Simulation summary

K3SiH7 in P4/mbm by r2SCAN meta-GGA → formation energy -0.25 eV/atom
tetragonal Bi₂NiRuHf₂ in I4̄2d, #122 by mBJ → hole mass (harmonic mean over directions) 0.335 m_e
orthorhombic palladium diselenide in Pnnm, #58 by HSE06+D3(BJ) → density of states within about 0.2 eV of the Fermi level 0.400 states/eV per atom
cubic Co₄IrTa in F4̄3m, #216 by GGA-PBEsol → volume 12.0 Å³/atom
orthorhombic VTi₃SiC₂ in Cmcm, #63 by PET-MAD-S 1.6 (machine-learned potential) → bulk modulus 182 GPa
ZrMoSi in I4/mmm by r²SCAN+rVV10 → formation energy -0.69 eV/atom
Cu2BiScSe4 in I-42m by GGA-PBEsol → electron effective mass 1.94 m_e
tetragonal W₅AlTa₄ in P4/mmm, #123 by r2SCAN meta-GGA → density of states within about 0.2 eV of the Fermi level 0.694 states/eV per atom
rhombohedral Al₂SnNi₄Y in R3̄m, #166, fixed YNi₄GaAl₂ cell by optB88-vdW → density of states within about 0.2 eV of the Fermi level 0.574 states/eV per atom
Fe3Pt in P2/m, on the lattice of Fe3Ni by BEEF-vdW → density of states within about 0.2 eV of the Fermi level 0.748 states/eV per atom, mean Fermi velocity 3.565 10⁵ m/s, spin polarisation near the Fermi level -42.03 %, largest spin moment on one atom 2.648 μB [expt.: unstrained Fe3Pt (Cu3Au type, Pm-3m): ordered moment 2.7 μB (for Fe, 4.2 K, atomically ordered)]
orthorhombic Hg₂Cd₂S₃Te in Pmmm, #47 by r2SCAN meta-GGA → volume 22.7 Å³/atom
hexagonal TlHf₂C in P6₃/mmc, #194, under uniaxial strain of -1.5% in the [0001] direction by DFT-LDA → density of states within about 0.2 eV of the Fermi level 0.258 states/eV per atom
Ti2Ta2Se7Te in Pm, -2% biaxial strain in the (001) plane by rMS-RPBEl → density of states within about 0.4 eV of the Fermi level 0.422 states/eV per atom
Sn₄Se₃Te, two-dimensional structure, fixed Ge₄Se₃Te cell by GGA-PBEsol (remark: doubtful: the gap is so narrow that the bands may be inverted) → electron effective mass 0.43 m_e
Co4Al2Si3Ge in Cm, at 15 GPa by optPBE-vdW → volume 11.9 Å³/atom
monoclinic Zn₃CdSSe₃ in Cm, #8 by PET-OMat-S (machine-learned potential) (remark: without LO-TO splitting) → highest zone-center phonon 278 cm-1